Simulation summary

crystal  symmetry  case  theory  remark  result
SrCaSi2N2  P21/m  -  PET-OMat-S (machine-learned potential)  -  bulk modulus 66 GPa
Pd7Ni5  -  (100) film, about 11 Å thick  DFT-PBEsol  -  density of states within about 0.2 eV of the Fermi level 1.601 states/eV per atom; spin polarisation near the Fermi level -68.85 %; largest spin moment on one atom 0.890 μB
Na3B20  P2/m, monoclinic  -  DFT (LDA)  -  density of states within about 0.4 eV of the Fermi level 0.092 states/eV per atom
Ga7PAs2Sb4  Cm, monoclinic  Se(As) (site 2 of 2), 1 in 6  DFT (LDA)  doubtful: it includes the strain energy of another functional's geometry  substitution energy 0.00 eV
LaRuIrB2 (100) surface  I-4m2, tetragonal  3.9 Å film  PBEsol+DMFT  -  largest lasting moment of a d shell in the paramagnet 0.066 μB; largest instantaneous moment of a d shell 1.484 μB; mass enhancement of the quasiparticles 1.046
RhFeNi2O6  R3, rhombohedral  Pd(Rh), 1 in 4  DFT (r2SCAN)  -  lattice constant a 4.990 Å; lattice constant c 13.58 Å; mean distance from the doped site to its 6 nearest neighbours 2.007 Å; change in volume per atom 0.392 %
Ge2O3  R-3  -  mBEEF  doubtful: it includes the strain energy of another functional's geometry  formation energy -1.61 eV/atom
Hf3AuCu2Zn3  P31m  neutral Hf-on-Cu antisite, 27-atom cell  DFT-PBEsol  -  density of states within about 0.4 eV of the Fermi level 0.653 states/eV per atom
Nb14WZn  P4/mmm, tetragonal  neutral V(Nb) (site 3 of 5), 32-atom cell  HISS  -  density of states within about 0.4 eV of the Fermi level 0.808 states/eV per atom
ZrCrB  P4/nmm, tetragonal  neutral V(Cr), 24-atom cell  OFR2  -  density of states within about 0.4 eV of the Fermi level 0.778 states/eV per atom
Hf2Zr5C3N4  Cm, monoclinic  neutral V(Zr) (site 3 of 5), 42-atom cell, from the pure elements  DFT-PBEsol  -  formation energy 4.04 eV
MnGeO3  C2/c  (001) surface, 10.3 Å film  HISS  not the ground state  electron affinity 3.48 eV
V2W3N5  Cm, monoclinic  -  hybrid DFT (HSE06)  -  density of states within about 0.4 eV of the Fermi level 0.419 states/eV per atom
ScAlGe  C2/m  -  PET-OMAD-S (machine-learned potential)  -  formation energy -0.57 eV/atom
Ir3Pt  I4/mmm, tetragonal  neutral V(Ir) (site 2 of 2), 32-atom cell, Pt-rich  DFT (r2SCAN)  -  formation energy 1.13 eV
In2AlN3  P63mc, hexagonal  Ge(Al), 1 in 8  hybrid DFT (HSE06)  -  computed widest gap near the Fermi level 1.146 eV; computed gap between filled and empty levels 0.000 eV
NbRhAu  I4mm, tetragonal  -  DFT (r2SCAN)  -  density of states within about 0.2 eV of the Fermi level 0.577 states/eV per atom; mean Fermi velocity 3.863 10⁵ m/s
HfTiV10  C2/m  -  hybrid DFT (HSE06)  -  density of states within about 0.4 eV of the Fermi level 1.063 states/eV per atom
In4Ga3As2Sb5  P1, triclinic  neutral V(As) (next to 4 Ga and 2 In), 28-atom cell, from the pure elements  DFT-PBEsol  -  formation energy 0.62 eV
Ti2NbCo (110) surface  P4/mmm, tetragonal  4.2 Å film  PET-OMat-S (machine-learned potential)  -  surface energy 1.68 J/m2
ordered TaW0.25Mo0.75  Pmmm, orthorhombic  -  r2SCAN+SOC  -  density of states within about 0.4 eV of the Fermi level 0.769 states/eV per atom
1T-SiTe2  -  Ru(Si), 1 in 9  hybrid DFT (HSE06)  -  density of states within about 0.4 eV of the Fermi level 0.374 states/eV per atom
K2AgSb  Cmcm  Cd substituting for Ag, 1 in 8  DFT-PBEsol  doubtful  substitution energy 0.53 eV
Ta4Mo5  I4/mmm  (110) surface, 6.8 Å film  hybrid DFT (HSE06)  -  density of states within about 0.2 eV of the Fermi level 0.868 states/eV per atom
W6PdIr  Pm-3, cubic  -  OFR2  -  formation energy 0.10 eV/atom
Hg3SeTe2  Imm2, orthorhombic  Bi(Te), 1 in 10  DFT-PBEsol  -  computed gap between filled and empty levels 0.000 eV
Ca2GaBi4  I4/mmm  neutral Bi vacancy, 28-atom cell, from the pure elements  PET-MAD-S 1.6 (machine-learned potential)  -  formation energy 0.72 eV
SrPtZn  Pnma  (010) surface, 8.9 Å film  DFT (LDA)  doubtful  density of states within about 0.2 eV of the Fermi level 0.396 states/eV per atom
thortveitite-type Co2P2O7  -  -  MS0  -  largest spin moment on one atom 2.761 μB
TiV3O8  C222, orthorhombic  -  DFT (r2SCAN)  -  volume 11.0 Å³/atom
Sr2Ni2As2N (010) surface  C2/m, monoclinic  4.0 Å film  HSEsol  -  density of states within about 0.2 eV of the Fermi level 0.301 states/eV per atom
TaAu5  -  (10-10) film, about 13 Å thick ({11-20} on the underlying hexagonal axes), with Hg for the outermost Au  DFT (r2SCAN)  -  computed band gap 0.00 eV